{"formula": "H/Si(111) at a coverage of one H on every top-layer Si atom", "case": "etch step (*Si)3Si• + CF3I(g) → (*Si)3SiI + CF3(g) (the dangling bond taking I from CF3I), computational cell spanning 1.15 nm² in the surface plane", "xc": "r2SCAN+rVV10", "final-state length of the newly formed Si–I bond [Å]": 2.48}
{"formula": "the reaction cyclo[CH2CH2CH2CH2CH2]* → cyclo[CH2CH2CH2CH2CH]* + H* on Ni(111)", "xc": "harmonic transition-state theory on r2SCAN+rVV10//rev-vdW-DF2", "remark": "the same calculation in rev-vdW-DF2 missed its lab check on barriers", "log10 of the forward rate constant in s⁻¹ at 200 °C": 4.5, "log10 of the forward rate constant in s⁻¹ at 300 °C": 5.9, "log10 of the forward rate constant in s⁻¹ at 400 °C": 6.8, "log10 of the reverse rate constant in s⁻¹ at 300 °C, per site at unit coverages": 6.6, "log10 of the fraction of gas-phase collisions with the surface that lead to reaction at 300 °C": -4.4}
{"formula": "gas-phase electron-impact dissociative ionization e + LaOF → LaF⁺ + O + 2e", "xc": "PBE0-D3(BJ)//ωB97X-D3(BJ)", "remark": "not checked against measurements", "minimum energy thermochemically required for the reaction at 0 K [eV]": 12.73}
{"formula": "α-quartz silica", "sg": "P3221", "case": "phosphorus-carbon pair (P_Si–C_Si), charge 0, spin 1/2, about C1 symmetry, nucleus: Si with 4 O at 1.61 to 1.62 Å, 2.89 Å from the atom with the most spin", "xc": "DD-PBE0 on HSE06 geometries", "remark": "this charge is never the stable one; the isotropic part lacks core polarization", "isotropic ²⁹Si hyperfine parameter A_iso [MHz]": -6.99, "anisotropic HF interaction constant b for ²⁹Si (defined by A∥ = a + 2b) [MHz]": -1.68}
{"formula": "HfO2:Sr (Pca2₁, 3.12% cation-site substitution, 1.56% of O sites vacant for charge balance)", "case": "Hf31SrO63 SQS (one configuration), (111) film strained biaxially by -3%, collective polarization reversal with role reversal of polar and spacer layers", "xc": "DFT (PBEsol)", "remark": "not checked against measurements", "barrier height for polarization switching [meV per formula unit]": 42.9, "energy of the polarization-reversed state with respect to the starting state, for a fixed dopant arrangement [meV per formula unit]": 37.1, "P_s = ΔP/2 along the c axis [μC/cm2]": 52.2}
{"formula": "free-standing (100) slab of monoclinic (P21/c) Hf0.5Zr0.5O2 with 6 cation layers", "case": "layered Hf/Zr ordering, 1 adsorbed HF per face, 27 Å² surface cell", "xc": "r2SCAN+rVV10", "remark": "not checked against measurements", "surface formation energy (mean of both faces, relative to the crystal and free HF at 0 K) [J m-2]": 0.63, "E_form from bulk monoclinic P21/c and free molecular HF at 0 K [meV per cation]": 180.5, "E_ads per HF on the clean slab (negative if exothermic) [eV]": -2.452}
{"formula": "monoclinic IGZO", "sg": "P2/m", "case": "vacancy-tin pair (V_Ga–Sn_In), Ga and Zn ordered in rows, charge -1, spin 1/2, on the In site with 6 O at a mean 2.19 Å, about C1 symmetry, nucleus: O with 2 Ga at 1.91 Å and 1 Zn at 1.99 Å, 2.59 Å from the atom with the most spin", "xc": "DD-PBE0 on HSE06 geometries", "isotropic hyperfine parameter a for ¹⁷O [MHz]": -7.25, "¹⁷O axial hyperfine parameter b with A∥ = a + 2b [MHz]": -7.17, "¹⁷O quadrupole coupling constant [MHz]": 4.80, "Voronoi spin population of the atom [electrons]": 0.036}
{"formula": "amorphous In-Zn oxide (In:Zn = 1:3)", "case": "Zn atom (with a share of the trapped electrons; neighbours O at 1.96, 2.02 and 2.13 Å; nearest metal Zn at 2.54 Å; 1.44 Å from the defect) at an O vacancy (charge 0; the missing O was bonded to 1 In and 3 Zn; nearest metals Zn at 1.4 Å, Zn at 1.8 Å, In at 2.0 Å, Zn at 2.5 Å and Zn at 3.1 Å)", "xc": "LAK ΔSCF on r2SCAN geometries", "remark": "not checked against measurements; a learned potential made the glass; the structure isn't a minimum in HSE06", "Zn 2p binding energy relative to the average for zinc in the defect-free film [eV]": -0.04}
{"formula": "a-HfO2 (6.7 OH/nm²)", "case": "reaction [C2H2N3]* + Hf(NMe2)4 → NMe2* + [C2H2N3]Hf(NMe2)3* (Hf(NMe2)4 = tetrakis(dimethylamido)hafnium) at a full inhibitor layer of 1,2,4-triazole (bound by triazole + OH* → C2H2N3* + H2O; 4.2 per nm²), cell footprint 1.19 nm²", "xc": "HSE06-D3(BJ)//r2SCAN+rVV10", "remark": "not checked against measurements; one patch of a glass that a learned potential made", "reaction energy with the products still adsorbed, referenced to the separated reactants [eV]": -1.08}
{"formula": "gaseous Si(OMe)(OEt)⁻", "case": "doublet, anion of: ethoxo(methoxo)silicon", "xc": "ωB97X-D3(BJ)", "remark": "more diffuse functions might bind the anion more; the ion is at best metastable", "minimum center–ligand bond length r(Si–O) [Å]": 1.717, "center-to-ligand d_max(Si–O) [Å]": 1.744, "O–Si–O valence angle [°]": 96}
{"formula": "the gas-phase reaction Sn(iPr-amd)2 → Sn(iPr-amd) + iPr-amd", "case": "iPr-amd: N,N'-diisopropylacetamidinato", "xc": "r2SCAN-D4//PBE0-D3(BJ)", "remark": "not checked against measurements", "bond strength as the dissociation enthalpy at T = 298 K [kJ/mol]": 280.8}
{"formula": "surface reaction RhCl(PF3)2(ads) + H(ads) → Rh(PF3)2(ads) + HCl(ads) on Rh(111) bearing 12.7 preadsorbed H per nm²", "case": "1.57 nm² of surface per periodic cell", "xc": "harmonic transition-state theory on rev-vdW-DF2", "remark": "this method missed its lab check on clean surfaces' barriers; may be too fast, as any rise to the separated fragments isn't counted", "log10 of the forward reaction rate per site in s⁻¹ at unit coverages and 200 °C": 0.8, "log10 of the forward reaction rate per site in s⁻¹ at unit coverages and 300 °C": 3.1, "log10 of the forward reaction rate per site in s⁻¹ at unit coverages and 400 °C": 4.7}
{"formula": "amorphous In-Ga-Zn oxide (In:Ga:Zn = 1:3:2)", "case": "Ga atom (bonded to 4 O at 1.82 to 1.90 Å) (the lower in coupling of 2 such), defect-free, quenched sample 1", "xc": "HSE06 on r2SCAN geometries", "remark": "such values missed their lab check; a learned potential made the glass", "quadrupole interaction constant C_Q of the ⁷¹Ga nucleus [MHz]": -16.2}
{"formula": "rutile-type TiO2–ZrO2 superlattice with (001) interfaces", "case": "3 and 1 cation planes in turn, stress-free, space group Imma, the ideal rutile cell's axes a ≤ b", "xc": "DFT (PBEsol)", "remark": "not checked against measurements", "lattice parameter a [Å]": 4.672, "b-axis length [Å]": 4.672, "c [Å]": 3.029, "V_f.u. [Å^3]": 33.04, "max. cell-angle deviation from 90° [°]": 1.5}
{"formula": "interstitial N at the coincidence interface of tetragonal MoSi2(110) with β-Si3N4(0001)", "case": "Γ = 1/0.53 atoms/nm², 3:1 interface supercell, twisted by 29.9°, Si3N4 lattice strained 3.1% and 2.8%", "xc": "RPBE", "remark": "the same calculation in r2SCAN missed its lab check; an idealized interface, with no sites tried inside the Si3N4; the fracture surfaces are metastable; includes a transfer of charge that parted faces wouldn't have", "effect of solute on work of separation, per solute atom, Rice-Wang (positive = cohesion-enhancing, negative = embrittling), Si3N4-side fracture surface carrying the solute [eV]": 0.71}
{"formula": "layered hexagonal (held flat) Al0.67Sc0.33N with Zn on 4.17% of the cation sites and Ti on 4.17% of the cation sites", "case": "stress-free, one quasi-random Al28Sc16Ti2Zn2N48 cell", "xc": "DFT (PBEsol)", "remark": "the same calculation in HSE06 missed its lab check", "calculated E_gap (counting any defect levels) [eV]": 1.10}
{"formula": "manganese at the coherent interface between copper (111) and bilayer hexagonal BN", "case": "most stable interstitial site, 0.66 nm² per solute atom, 1:1 coincidence of surface unit cells, 0° in-plane rotation, strain in BN of 0.7% and 0.7%", "xc": "r2SCAN+rVV10", "remark": "not checked against measurements; an idealized interface, with no sites tried inside the BN", "E_seg relative to a substitutional site in bulk Cu (negative if bound) [eV]": 1.43}
{"formula": "hydrogenated a-SiCN containing 21 atom % H (Si46N32C26H28 supercell)", "case": "one H2 molecule, lowest-energy interstitial site of one cell, centre 2.15 Å from the nearest pristine host atom, shortest nonbonded contact H···H 2.15 Å", "xc": "r2SCAN+rVV10", "remark": "not checked against measurements; the glass is a bond-switching model; for the intact gas, which may also react with the glass", "incorporation energy relative to the isolated gas species (negative if bound) [eV]": -0.14, "ZPE term in the dissolution energy [eV]": 0.09}
{"formula": "amorphous WO3 with 4.1 OH per nm² (a model of tungsten's native oxide)", "case": "tetrakis(dimethylamido)hafnium adsorbed on a full inhibitor layer of trimethoxy(propyl)silane (bound by Si(nPr)(OMe)3 + H* → SiC5H13O2* + CH4O; 2.0 per nm²), less one molecule per cell,, 1.46 nm² cell, gas at 10 Pa", "xc": "transition-state theory on rev-vdW-DF2//r2SCAN+rVV10", "remark": "not checked against measurements; one patch of a glass that a learned potential made; with estimated vibrations", "log10 of the equilibrium fractional coverage of the molecular (non-dissociated) precursor state at 250 °C, ignoring its reactions": -6.4}
{"formula": "F on O's site in amorphous Ga-Zn oxide (Ga:Zn = 1:5)", "case": "at an O site originally bonded to Ga at 1.80 Å, Zn at 1.89 Å, Zn at 1.98 Å, Fermi level at the conduction band minimum, against ½F2 and ½O2", "xc": "HISS", "remark": "a learned potential made the glass; not checked against measurements; one site in one model; the ion has left its site, so it's more like an interstitial near a neutral vacancy", "E_f (q = -1) [eV]": 0.91}
{"formula": "ZrO2 in the tetragonal P42/nmc structure with Sb replacing 6.25% of the cations, charge-balanced by vacancies on 1.56% of the O sites", "case": "σ = 0, single SQS configuration, Zr30Sb2O63", "xc": "HSE06 hybrid DFT", "remark": "the same calculation in r2SCAN+rVV10 missed its lab check; the tetragonal cell is distorted, and is tetragonal only on average", "one third of the trace of the static dielectric tensor at fixed strain": 36.5, "lowest eigenvalue of the clamped static dielectric tensor": 23.3, "middle eigenvalue of the static dielectric tensor at fixed strain": 39.9, "largest principal static dielectric constant at fixed strain": 46.3}
{"formula": "SiO2 on the polar faces of 4H-SiC", "case": "O atom (bonded to 1 Si at 1.65 Å; 0.0 Å from the defect's centre; 3.3 Å into the amorphous SiO2 from the interface at the Si face (0001) of 4H-SiC) at an O dangling bond (backed by one Si) (charge 0; spin moment 1 μB; 3.3 Å into the amorphous SiO2 from the interface at the Si face (0001) of 4H-SiC) in a stack", "xc": "HSE06 hybrid DFT", "remark": "one small model of the interface", "ground-state IAO charge of O [e]": -0.49}
{"formula": "amorphous oxide with a metal composition of In:Ga:Zn = 1:1:4", "case": "O atom (bonded to 2 In and 2 Zn; 3.58 Å from the defect) at interstitial H (charge -1; as a hydroxyl; nearest metals Ga at 2.4 Å, Zn at 2.5 Å, Zn at 2.6 Å, Ga at 2.8 Å and Ga at 3.0 Å)", "xc": "r2SCAN meta-GGA", "remark": "not checked against measurements; a learned potential made the glass; it may ionize in a larger cell; metals trap two of the electrons, and in HSE06 such forms are almost never as stable as charge +1; without the cell's charged background, about 0.2 eV higher per unit of positive charge; with the core hole its sign may differ", "initial-state O 1s binding energy relative to the average for oxygen in the defect-free film [eV]": 0.02, "initial-state oxygen 1s core-electron binding energy minus that of the same atom without the defect [eV]": 0.23}
{"formula": "aqueous equilibrium [CrO2F3]⁻ + HF ⇌ [CrOF4(OH)]⁻", "xc": "r2SCAN-D4/SMD//B3LYP-D4 with no outer waters", "remark": "not checked against measurements, and ωB97M-V/SMD's mean absolute error on binding constants is 8.1 log units", "log K value for the reaction at 25 °C": -15.6}
{"formula": "amorphous oxide with a metal composition of In:Ga:Zn = 5:1:3", "case": "Zn atom (bonded to 4 O; 3.73 Å from the defect) at interstitial H (charge -1; as H on metal; nearest metals In at 1.8 Å, In at 2.3 Å, In at 2.4 Å, Zn at 2.7 Å and In at 3.4 Å)", "xc": "LAK on r2SCAN geometries", "remark": "such values missed their lab check; a learned potential made the glass; usually not the lowest form at this charge; includes a lasting rearrangement of the glass", "⁶⁷Zn quadrupole coupling constant (C_Q) [MHz]": 18.6}
{"formula": "monoclinic calcium diantimonide", "sg": "P21/m", "case": "after r2SCAN structural relaxation, unit cell with b < a < c", "xc": "HSE06 + Boltzmann transport with a constant relaxation time", "remark": "the same calculation in r2SCAN missed its lab check on Hall coefficients for a constant mean free path; without dispersion, so weakly bound layers or chains may lie too far apart; a component's sign depends on the scattering that is assumed; so anisotropic that a polycrystal's value can lie far from the mean", "ordinary Hall coefficient R_0 in the weak-field limit at 295 K, averaged over directions (negative for electron-like carriers) [×10⁻¹⁰ m³/C]": 34.2}
{"formula": "rutile-type TiO2 with 1 In and 1 Ta substituted on the Ti sublattice per 8-formula-unit cell", "case": "stress-free P1 phase, most stable arrangement tested, ideal rutile frame with a ≤ b, single-domain state at fixed strain and 0 K", "xc": "DFT (PBEsol)", "remark": "the same calculation in r2SCAN+rVV10 missed its lab check; functionals give different space groups; the cell is polar, so this may be a frozen ferroelectric's response; undoped rutile TiO2 comes out much too soft", "average total (electronic + ionic) dielectric constant": 163, "static ε_r (E ∥ a)": 170, "b-axis static k value": 192, "total (ionic + electronic) dielectric constant in the c direction": 127}
{"formula": "gas-phase abstraction reaction of H atoms with Al(CH3)3 to give Al(CH2)(CH3)2 and H2", "xc": "ωB97M-V//ωB97X-D3(BJ)", "Eckart tunnelling correction κ for the highest-energy TS at 100 °C": 4.2, "Eckart tunnelling correction κ for the highest-energy TS at 200 °C": 2.4, "Eckart tunnelling correction κ for the highest-energy TS at 300 °C": 1.8, "Eckart tunnelling correction κ for the highest-energy TS at 400 °C": 1.5}
{"formula": "isolated neutral Te–I atom pair", "case": "lowest electronic state found, unrestricted calculation", "xc": "scalar-relativistic Hartree-Fock", "remark": "unlike r2SCAN's", "net number of unpaired spins at a separation of 0.9 Å": 3}
{"formula": "sapphire (alumina)", "case": "vacancy-silicon pair (V_O–Si_Al), charge 0, spin 1/2, about C1 symmetry, nucleus: O with 1 Si at 1.78 Å and 3 Al at 1.86 to 2.03 Å, 1.78 Å from the atom with the most spin", "xc": "HSE06 hybrid DFT", "remark": "this charge is never the stable one", "isotropic hyperfine parameter a for ¹⁷O [MHz]": -38.1, "¹⁷O axial hyperfine parameter b with A∥ = a + 2b [MHz]": -4.33, "¹⁷O quadrupole coupling constant [MHz]": 3.13, "η": 0.83, "Voronoi spin population of the atom [electrons]": 0.025, "PAW-sphere s spin population of the atom [electrons]": 0.004}
{"formula": "CH3CO(ads) → CH3(ads) + CO(ads) on Co(0001)", "xc": "r2SCAN+rVV10//rev-vdW-DF2", "remark": "the same calculation in rev-vdW-DF2 missed its lab check", "transition-state energy relative to the adsorbed reactant [eV]": 0.91}
{"formula": "the gas-phase reaction Mo(C2Me2)(CO)5 → Mo(CO)5 + butyne", "case": "C2Me2: 2-butyne, butyne: 2-butyne", "xc": "a collision-limit estimate on ωB97M(2)//PBE0-D3(BJ)", "remark": "not checked against measurements", "log10 k_∞ (s⁻¹), upper bound, 200 °C": 5.3, "log10 k_∞ (s⁻¹), upper bound, 300 °C": 7.5, "log10 k_∞ (s⁻¹), upper bound, 400 °C": 9.1}